At the DFT (PBEsol) level, K2Ag2TiTe4 in No. 132 shows a V/N of 31.6 A^3/atom. According to DFT (PBE), Eu4SeS3 in No. 221 has a max. atomic spin moment m_s of 7.054 μB. At the DFT (LDA) level, gallium on the silicon site (Ga_Si) (next to 3 Si and 1 Sn) in SnSi3 in No. 160 (under +3% of biaxial strain in the (0001) plane ({111} on the underlying cubic axes), 1 in 21) (remark: doubtful: it includes the strain energy of another functional's geometry) shows an energy of substitution of 0.11 eV. According to DFT (PBE), a neutral silicon-on-selenium antisite defect (Si_Se) in a sheet of HgSiCSe (under +1.5% of biaxial strain in its plane, 36-atom cell) (remark: doubtful) has a work function of 4.30 eV.